Simulation summary

Calculations on the (151) facet of orthorhombic SrNiAs2 (space group No. 63) (spin polarization neglected) with r²SCAN+rVV10 yield a surface energy γ of 0.92 J m-2.
With r2SCAN, we obtain for the (221) facet of tetragonal MgZnGa2 (space group No. 123) a surface energy γ of 0.65 J m-2.
Calculations on the (111) facet of tetragonal Nb3B2 (space group No. 127) with r2SCAN yield a surface energy γ of 3.17 J m-2.
With r2SCAN, we obtain for the (211) facet of tetragonal BeZnSn2As4 (space group No. 82) a surface energy γ of 0.74 J m-2.
With r2SCAN, we obtain for the (10-10) surface of Nb2GaC MAX phase (space group P63/mmc) a surface energy γ of 2.01 J m-2.
Calculations on the (321) surface of Tl2CdGeTe4 (space group I-42m) with r2SCAN yield a surface energy γ of 0.24 J m-2.
With r²SCAN+rVV10, we obtain for the (103) facet of tetragonal BeCdGe2As4 (space group No. 82) (remark: may be polar) a surface energy γ of 0.85 J m-2.
Calculations on the (11-20) facet of hexagonal Li5Ni3N3 (space group No. 189) (spin polarization neglected) with r2SCAN yield a surface energy γ of 0.54 J m-2.
With r²SCAN+rVV10, we obtain for the (151) surface of LaGeBi (space group Cmcm) a surface energy γ of 0.91 J m-2.
Calculations on the (112) facet of monoclinic double perovskite Sr2InNbO6 with r2SCAN (remark: perhaps lowered by a distortion) yield a surface energy γ of 1.26 J m-2.
With r2SCAN, we obtain for the (0001) facet of trigonal Li3Cu4Al2 (space group No. 164) a surface energy γ of 0.72 J m-2.
With r²SCAN+rVV10, we obtain for the (150) facet of orthorhombic BaSrMgP2 (space group No. 36) a surface energy γ of 0.88 J m-2.
Calculations on the (100) surface of Y2HfO5 (space group Cmcm) with r2SCAN yield a surface energy γ of 0.97 J m-2.
With r²SCAN+rVV10, we obtain for the (10-14) facet of rhombohedral Fe5Co2 (space group No. 166) a surface energy γ of 3.13 J m-2.
Calculations on the (10-10) surface of wurtzite ZnSe (space group P63mc) with r²SCAN+rVV10 yield a surface energy γ of 0.51 J m-2. Measurements on ZnSe (F-43m) find a surface energy of 0.6 J/m² ((110) face, fracture energy, fracture experiments).
With PBEsol, we obtain for the (010) facet of orthorhombic ZrTi3N4 (space group No. 65) a surface energy γ of 1.51 J m-2.
With r2SCAN, we obtain for the (110) surface of BaPd4Sn2 (space group I4/mcm) a surface energy γ of 0.90 J m-2.
With r²SCAN+U, we obtain for the (11-1) surface of PdV2O6 (space group C2/c) a surface energy γ of 0.50 J m-2.
With r2SCAN, we obtain for the (023) facet of triclinic Fe13Pb2 (space group No. 2) a surface energy γ of 1.54 J m-2.
Calculations on the (21-31) facet of lithium niobate-type MgTiO3 with r2SCAN yield a surface energy γ of 1.69 J m-2.
With r²SCAN+rVV10, we obtain for the (11-21) surface of Mg6GaGe2 (space group P-62m) a surface energy γ of 0.90 J m-2.
Calculations on the (010) facet of orthorhombic Li3La2Ni2 (space group No. 65) (spin polarization neglected) with r2SCAN yield a surface energy γ of 0.46 J m-2.
Calculations on the (10-14) facet of rhombohedral PrGeO (space group No. 166) with r²SCAN+rVV10 yield a surface energy γ of 0.94 J m-2.
Calculations on the (210) surface of antiperovskite Sc3InN (space group Pm-3m) with r2SCAN yield a surface energy γ of 1.85 J m-2.
With r2SCAN, we obtain for the (131) facet of orthorhombic Zr3PbN (space group No. 63) a surface energy γ of 1.51 J m-2.
Calculations on the (01-12) facet of rhombohedral Ga3Te (space group No. 166) with PBEsol yield a surface energy γ of 0.38 J m-2.
Calculations on the (10-10) facet of hexagonal Ca(OH)I (space group No. 186) with r²SCAN+rVV10 yield a surface energy γ of 0.35 J m-2.
Calculations on the (100) facet of cubic KRh4Sb12 (space group No. 204) with r2SCAN yield a surface energy γ of 0.74 J m-2.
Calculations on the (221) facet of orthorhombic Ti2NbAl with r2SCAN yield a surface energy γ of 2.13 J m-2.
Calculations on the (10-11) facet of trigonal ScHfN (space group No. 156) with r2SCAN yield a surface energy γ of 1.53 J m-2.
With r2SCAN, we obtain for the (11-1) facet of monoclinic Cu2HgSiTe3Se (space group No. 8) a surface energy γ of 0.35 J m-2.
Calculations on the (10-10) facet of hexagonal RaSc(BO3)F2 (space group No. 190) with r2SCAN (remark: perhaps lowered by a distortion) yield a surface energy γ of 0.87 J m-2.